Relaxed structures from a DFT study of interstitial O near the interface of amorphous HfO2 on amorphous InGaZn4O7

They can include metastable forms and reference structures, such as a clean host or a free molecule. Learned potentials proposed many of the starting structures, and made any amorphous part.

A periodic cell (Ga22Hf80In22O315Zn88, charge +1, net moment 1 μB), relaxed in HSE06:
527
Lattice="11 11 0 -11 11 0 0 0 26.5684" pbc="T T T"
O -6.598 8.647 0.147
O 4.35 8.587 0.201
O -0.035 7.095 0.532
O -0.05 18.117 0.549
O 2.933 6.456 0.669
O 2.963 17.508 0.659
O -4.169 8.927 0.84
O -1.265 9.476 0.847
In 1.467 2.464 0.862
In 1.444 13.517 0.875
O -1.285 20.481 0.871
O 6.731 8.897 0.96
Zn 0.181 10.773 1.044
Zn -3.611 7.054 1.058
Zn -3.643 18.056 1.124
Zn 0.17 21.764 1.061
O -4.812 5.524 1.286
O -4.834 16.52 1.328
Zn -8.13 8.379 1.448
Zn -5.07 12.774 1.427
Zn 5.929 12.751 1.4
O 1.25 4.429 1.462
Zn 2.829 8.334 1.507
O 1.856 9.946 1.537
O -9.121 9.976 1.5
In -2.995 10.482 1.547
O -5.811 10.955 1.496
O 5.151 10.962 1.521
O 1.32 15.486 1.481
In 7.963 10.436 1.576
Zn 4.437 17.007 1.947
Zn 4.423 6.011 1.986
O -0.135 12.564 2.016
O -0.124 1.533 2.053
Zn -0.808 7.892 2.174
Zn -7.649 11.059 2.177
Zn 3.315 11.054 2.188
Zn -0.816 18.895 2.193
O -3.166 12.396 2.285
O 7.813 12.374 2.265
Zn -5.422 9.11 2.426
O 5.333 14.234 2.448
Zn 5.516 9.107 2.546
O -8.361 12.854 2.48
O 2.615 12.854 2.486
O -5.591 14.199 2.589
O -2.132 4.066 2.689
Zn -4.111 4.323 2.686
O -2.551 7.201 2.75
O -2.102 15.096 2.695
Zn -4.083 15.346 2.715
Ga -1.704 2.309 2.759
Ga -1.694 13.337 2.773
O -2.552 18.216 2.791
O -6.733 7.799 2.854
O 4.209 7.772 2.913
Zn 1.477 5.136 3.205
Zn 1.496 16.171 3.234
O -3.939 9.915 3.535
O 3.454 5.385 3.617
O 7.047 9.921 3.584
O 3.484 16.42 3.613
Zn 0.994 1.821 3.732
O 0.12 6.477 3.653
Zn 0.99 12.839 3.736
In -7.251 14.188 3.742
In 3.748 14.205 3.715
O 0.127 17.489 3.67
O -0.743 9.142 3.91
O -0.725 20.15 3.922
O -7.009 10.572 4.021
O 3.991 10.558 4.029
In -1.962 5.661 4.107
In -1.949 16.678 4.135
O 1.73 3.506 4.439
Zn -2.782 8.625 4.387
Zn 8.228 8.648 4.436
Zn -5.202 11.181 4.389
Zn 5.792 11.208 4.394
O 1.747 14.525 4.442
O -1.053 1.852 4.506
O -1.024 12.859 4.503
O -3.935 4.863 4.594
Ga 3.603 7.004 4.64
O 2.18 8.329 4.602
O -3.903 15.862 4.63
Ga 3.668 18.067 4.562
O 2.21 19.334 4.589
Zn -0.852 10.915 4.729
Zn 10.145 10.92 4.734
Ga 0.394 7.922 4.774
Ga 0.42 18.933 4.783
O -5.97 13.058 5.04
O 5.046 13.08 5.002
O -9.719 11.287 5.109
O 1.277 11.285 5.102
Ga -8.255 10.019 5.181
Ga 2.733 10.006 5.179
Zn -4.627 14.35 5.503
Zn 6.388 14.36 5.521
O -2.715 7.16 5.647
O -5.936 7.387 5.701
O 5.049 7.371 5.718
O -2.715 18.171 5.676
O -0.955 4.94 5.85
Zn 1.052 4.667 5.909
Zn 1.052 15.667 5.93
O -0.951 15.942 5.868
Zn -1.423 3.041 6.098
Zn -4.472 6.132 6.078
O -2.085 10.411 6.124
O 8.901 10.402 6.122
Zn -1.424 14.044 6.106
Zn -4.471 17.133 6.09
O 2.396 6.075 6.26
O 2.36 17.066 6.312
O -4.97 10.84 6.377
O 6.012 10.852 6.384
O 0.081 7.91 6.577
O 0.083 18.925 6.579
Ga 1.196 1.336 6.66
Ga 1.196 12.331 6.656
O -3.219 13.412 6.743
O 7.777 13.414 6.744
Zn -5.633 8.978 6.766
Zn 5.363 8.976 6.758
Zn -6.315 12.294 6.77
Zn 4.681 12.322 6.75
O 0.472 2.981 6.929
O -7.687 9.503 6.891
O 3.296 9.484 6.892
Ga -3.301 11.503 6.949
Ga 7.69 11.502 6.949
O 0.472 13.973 6.932
O -5.634 15.504 6.896
O 5.367 15.508 6.898
In -1.536 6.553 7.316
In -1.532 17.556 7.329
Zn -0.805 9.553 7.372
O -8.137 12.122 7.41
O 2.868 12.117 7.394
Zn -0.808 20.557 7.372
Zn 3.717 5.294 7.501
Zn 3.709 16.292 7.497
Zn 1.997 7.656 7.554
Zn 1.983 18.631 7.573
O 0.122 0.285 7.723
O 0.133 11.277 7.724
O -3.366 5.528 7.989
O -3.363 16.524 7.999
O -4.65 8.343 8.369
O 6.347 8.345 8.367
In -4.414 14.661 8.43
In 6.58 14.667 8.442
Ga -8.329 10.45 8.477
Ga 2.67 10.453 8.474
O -5.749 13.02 8.502
O 5.246 13.025 8.495
Zn 0.647 3.884 8.725
O -0.323 5.566 8.734
Zn 0.651 14.886 8.728
O -0.316 16.57 8.741
O -1.604 8.381 8.751
O 1.469 9.08 8.847
O -3.294 11.26 8.757
O 7.702 11.259 8.756
O -1.603 19.385 8.756
O 1.47 20.077 8.846
O 2.614 4.147 8.898
O 3.493 6.892 8.856
O 2.618 15.143 8.913
O 3.505 17.892 8.868
Zn -7.67 13.353 9.209
Zn 3.332 13.352 9.213
Ga 0.256 0.918 9.455
Zn -6.361 8.354 9.48
Zn 4.636 8.352 9.471
Ga 0.258 11.917 9.452
In -4.252 6.466 9.613
O -6.801 10.249 9.606
O 4.198 10.248 9.601
Zn -5.252 11.534 9.619
Zn 5.748 11.532 9.605
In -4.255 17.461 9.616
O -0.297 2.588 9.823
In -3.287 9.345 9.804
In 7.707 9.343 9.805
O -8.944 11.768 9.834
O 2.061 11.774 9.828
O -0.3 13.587 9.817
O -5.648 15.905 10.031
O 5.363 15.904 10.036
In -0.061 8.934 10.289
In -0.062 19.939 10.291
O -0.869 10.867 10.391
O 10.126 10.87 10.394
Zn -2.743 12.362 10.436
Zn 8.255 12.356 10.441
O -3.631 14.131 10.406
O 7.37 14.127 10.409
In 3.304 5.51 10.453
Ga -0.723 5.923 10.464
In 3.314 16.512 10.46
Ga -0.725 16.927 10.469
O -2.569 6.122 10.883
O -4.929 7.992 10.866
O 6.061 7.986 10.863
O -2.571 17.126 10.887
O -6.925 13.096 11.042
O 4.079 13.094 11.048
O 0.517 7.127 11.078
O -4.087 10.984 11.094
O 6.904 10.985 11.092
O 0.512 18.133 11.084
Zn -5.431 14.358 11.362
Zn 5.573 14.354 11.371
O -2.064 8.866 11.489
In -7.667 10.99 11.535
In 3.337 10.987 11.534
O -2.073 19.87 11.492
Zn -2.576 4.274 11.643
Zn -2.579 15.278 11.642
O -0.579 4.562 11.72
O -0.579 15.564 11.72
Zn -0.234 2.634 11.779
Zn -0.235 13.636 11.773
O -9.4 9.821 11.942
O 1.605 9.818 11.94
O 2.299 4.608 12.075
O 3.706 6.917 12.07
O 2.303 15.617 12.082
O 3.708 17.93 12.063
Zn 2.052 7.966 12.176
Zn -1.577 10.623 12.237
Zn 9.42 10.622 12.242
Zn 2.053 18.97 12.173
O -1.919 12.607 12.292
O 9.079 12.606 12.297
Zn -8.249 13.682 12.407
Zn 2.747 13.683 12.398
Zn -2.7 7.39 12.551
Ga -5.835 7.96 12.568
Ga 5.164 7.954 12.568
O -6.289 9.748 12.59
O 4.71 9.74 12.587
Zn -2.707 18.395 12.556
Zn -4.63 10.793 12.941
Zn 6.367 10.791 12.941
O 1.022 1.85 12.984
O 1.021 12.847 12.973
Zn 0.538 5.47 13.085
Zn 0.549 16.47 13.078
O -5.856 15.022 13.166
O 5.142 15.024 13.171
O -4.464 7.043 13.429
O 6.531 7.039 13.432
O 3.72 11.943 13.46
O -7.276 11.955 13.455
O -2.823 4.111 13.568
Zn 3.484 5.131 13.604
O -2.824 15.115 13.567
Zn 3.478 16.117 13.63
Zn -9.957 10.877 13.696
Zn 1.048 10.873 13.693
O 1.386 7.138 13.787
O -4.456 12.626 13.78
O 6.536 12.625 13.783
O 1.385 18.143 13.787
O -1.451 6.667 13.893
O -0.801 9.986 13.879
Ga -2.73 13.286 13.857
Ga 8.263 13.282 13.863
O -1.456 17.68 13.896
O -0.802 20.988 13.885
Zn -4.513 5.098 13.979
Zn -4.516 16.093 13.991
Zn -0.26 8.136 14.34
O -3.839 9.605 14.29
O 7.16 9.603 14.29
Zn -0.259 19.14 14.342
O 2.956 3.215 14.419
O 2.949 14.209 14.403
Zn -6.932 10.277 14.61
Zn 4.066 10.268 14.612
O -0.075 15.288 14.644
O -0.076 4.284 14.654
O -6.496 8.223 14.737
O 4.503 8.222 14.741
Hf -6.189 13.248 14.671
Hf 4.8 13.241 14.677
O -8.824 9.747 14.906
O 2.174 9.734 14.907
Hf 1.132 2.707 14.988
Hf 1.126 13.704 14.979
O -1.699 12.548 15.185
O 9.29 12.538 15.191
Hf -1.727 5.274 15.367
O 3.112 5.773 15.419
Hf 2.567 7.728 15.439
Hf -2.264 10.346 15.371
Hf 8.732 10.345 15.375
Hf -1.721 16.281 15.362
O 3.09 16.775 15.438
Hf 2.567 18.736 15.431
Hf -4.503 7.861 15.527
Hf 6.491 7.862 15.535
O -3.739 5.909 15.617
O -10.033 11.877 15.608
O 0.973 11.872 15.595
O -3.735 16.916 15.623
O -6.231 11.709 16.019
O 4.762 11.705 16.026
O -5.88 14.787 16.025
O 5.091 14.784 16.03
O -2.53 8.363 16.107
O -2.542 19.371 16.128
O -2.811 3.776 16.246
O 0.632 7.955 16.172
O -2.805 14.787 16.246
O 0.634 18.977 16.176
O -3.468 11.482 16.546
O -0.758 10.019 16.618
O 7.522 11.475 16.55
O -0.764 21.025 16.63
O 1.818 3.33 16.82
O 1.812 14.329 16.807
Hf -9.706 10.298 16.873
Hf 1.3 10.3 16.87
O -5.63 6.584 17.012
O 5.379 6.584 17.028
O -5.13 9.117 17.011
O 5.855 9.114 17.015
Hf 3.394 4.627 17.078
Hf 3.369 15.641 17.11
O -1.181 17.056 17.146
O -1.193 6.047 17.161
O -8.111 8.788 17.203
O 2.886 8.785 17.209
Hf -2.275 13.087 17.222
Hf 8.717 13.072 17.232
Hf -4.427 4.719 17.363
Hf -4.406 15.737 17.379
Hf -0.923 8.067 17.46
Hf -0.927 19.07 17.468
Hf -5.154 11.082 17.661
Hf 5.84 11.074 17.665
O -0.768 3.511 18.066
O -9.077 11.72 18.09
O 1.929 11.725 18.079
O -0.76 14.531 18.066
Hf -6.537 7.941 18.184
Hf 4.453 7.934 18.205
O -0.86 1.05 18.319
O 2.965 6.214 18.265
O -0.854 12.057 18.297
O -3.76 13.877 18.334
O 7.244 13.877 18.344
O 2.966 17.233 18.308
Hf 0.901 2.326 18.528
Hf 0.897 13.328 18.515
O -6.127 15.261 18.482
O 4.863 15.259 18.484
O -3.36 5.807 18.74
O 0.289 9.435 18.659
O 0.285 20.433 18.673
O -3.321 16.822 18.757
O -2.279 8.697 18.902
O -2.259 19.687 18.943
O -6.27 9.895 18.966
O 4.736 9.884 18.977
O -3.504 11.303 19.004
O 7.502 11.303 19.008
O 2.312 3.794 19.238
Hf -1.508 5.075 19.177
O -5.915 12.501 19.211
O 5.089 12.492 19.22
O 2.307 14.81 19.212
Hf -1.453 16.109 19.194
O 0.364 6.926 19.377
O 0.317 17.897 19.369
Hf -1.632 10.62 19.561
Hf 9.364 10.621 19.579
O -5.375 7.448 19.833
O 5.654 7.433 19.832
Hf 1.886 5.702 20.04
Hf -6.816 14.238 20.08
Hf 4.166 14.235 20.078
Hf 1.86 16.696 20.077
Hf -3.351 7.717 20.278
Hf 7.663 7.689 20.306
Hf -3.798 12.99 20.302
Hf 7.181 12.974 20.324
O -2.391 3.645 20.422
Hf 1.067 8.76 20.356
O -2.358 14.644 20.386
Hf 1.042 19.767 20.381
O 0.609 2.009 20.544
O 2.824 7.615 20.511
O 2.392 10.316 20.537
Hf -6.659 10.985 20.547
O 0.624 13.016 20.531
O -8.619 10.308 20.55
Hf 4.348 10.973 20.555
O 2.762 18.596 20.598
O -0.073 4.679 20.704
O -0.052 15.685 20.734
O -1.985 6.442 20.84
O -2.02 12.127 20.846
O 8.966 12.121 20.875
O -1.998 17.413 20.924
O 3.618 5.066 21.125
O -0.119 10.349 21.06
O -5.104 14.413 21.11
O 5.883 14.431 21.085
O -0.137 21.359 21.103
O -7.693 12.666 21.174
O 3.319 12.669 21.182
O 3.572 16.011 21.166
O -2.639 9.523 21.288
O 8.33 9.526 21.324
O -4.847 11.524 21.418
O 6.157 11.495 21.421
Hf -1.014 2.725 21.587
Hf 4.687 7.418 21.644
Hf -1.006 13.739 21.58
Hf -6.329 7.441 21.66
Hf -9.432 11.693 21.826
Hf 1.572 11.696 21.807
O -6.302 9.477 21.906
O 4.7 9.453 21.909
O -4.297 8.012 22.144
O -0.086 8.013 22.082
O -0.065 19.022 22.098
O 1.431 6.021 22.243
O 6.7 7.961 22.17
Hf -0.723 5.902 22.335
O 1.414 16.987 22.313
Hf -0.743 16.896 22.44
O -5.303 5.925 22.65
O 5.653 5.868 22.672
Hf 6.587 10.039 22.732
Hf -4.411 10.07 22.719
O -3.119 13.546 22.672
O 7.784 13.508 22.695
Hf -1.139 9.882 22.839
Hf 9.794 9.91 22.88
Hf 6.586 15.12 22.895
O -0.129 1.259 22.987
O 1.884 3.466 23.017
O 1.676 9.726 22.984
O -9.303 9.77 23.019
O -0.133 12.18 22.951
Hf -4.411 15.088 22.951
Hf 3.169 4.878 23.122
O 1.834 14.362 23.105
Hf 3.052 15.796 23.15
O -0.694 3.952 23.205
O -0.675 14.956 23.2
O -2.709 5.592 23.273
O 3.523 7.215 23.328
O -2.745 16.518 23.393
O 3.533 18.27 23.351
Hf 1.491 7.727 23.478
O -2.718 10.931 23.54
Hf 1.506 18.758 23.482
O 8.225 10.965 23.609
O -6.324 14.513 23.646
O 4.696 14.522 23.651
O 2.368 12.021 23.759
O -8.66 12.091 23.776
O -2.242 19.343 23.837
O -2.244 8.366 23.861
Hf -3.918 7.101 24.071
Hf -3.919 18.074 24.12
O -5.258 11.607 24.222
O 5.706 11.572 24.156
Hf 0.731 2.624 24.393
O -0.072 6.713 24.454
O 5.954 8.844 24.507
O -4.993 8.888 24.484
Hf 0.59 13.477 24.491
O -0.057 17.735 24.479
O -0.171 9.61 24.697
Hf -3.227 12.532 24.661
Hf 7.445 12.552 24.743
O -0.205 20.654 24.709
Hf -6.913 12.92 24.842
Hf 4.045 12.9 24.803
O -3.645 3.729 24.898
Zn -1.831 4.552 24.852
O 2.446 5.7 24.874
Zn -1.819 15.14 24.887
O 2.482 16.698 24.896
Hf 1.856 10.443 24.967
Hf -9.161 10.482 24.99
O -3.779 14.609 24.958
O -1.45 1.934 25.076
O -1.433 13.115 25.096
O 5.565 6.113 25.27
O -5.406 6.154 25.254
O 2.187 8.438 25.262
O 2.161 19.458 25.284
Hf -7.092 7.208 25.472
Hf 3.884 7.173 25.493
O 2.439 2.94 25.649
Hf -1.16 8.087 25.634
O -0.06 4.101 25.694
O 3.675 11.032 25.724
O -7.327 11.05 25.718
O 2.523 13.86 25.709
Hf -1.164 19.104 25.65
O -2.739 6.812 25.849
O 0.056 15.084 25.75
O -2.809 17.972 25.91
O 0.809 0.911 26.045
Hf -5.435 10.201 26.044
O 0.832 11.878 26.029
Hf 5.51 10.11 26.102
O 5.516 13.441 26.134
Zn 6.031 15.42 26.208
O -1.968 2.146 26.257
O 7.263 11.184 26.261
O -3.695 11.375 26.297
Zn -5.072 15.399 26.26
Hf 1.095 5.608 26.416
O -5.83 13.581 26.356
Hf 1.115 16.655 26.424
